First-principles data

- monoclinic ZrO₂ (P2₁/c, #14), Ca_Zr center, net charge -2 e: r2SCAN meta-GGA O Bader charge (mean of 2 atoms, 2.2 Å from defect centre) -1.29 e, Bader charge on a single O atom at 2.3 Å from the defect centre, the lower of 2 distinct values there -1.35 e, Bader charge on a single O atom at 2.3 Å from the defect centre, the higher of 2 distinct values there -1.29 e, O Bader charge (mean of 3 atoms, 2.4 Å from defect centre) -1.35 e, atoms-in-molecules (AIM) charge of one zirconium atom 3.3 Å from the defect's center 2.64 e, Zr Bader charge (mean of 4 atoms, 3.4 Å from defect centre) 2.65 e
- gas-phase dissociative ionization e⁻ + BH3(py) → BH3 + pyridine⁺ + 2 e⁻, py: pyridine: ωB97M-V//ωB97X-D3(BJ) (remark: not checked against measurements) thermochemical threshold at 0 K 10.46 eV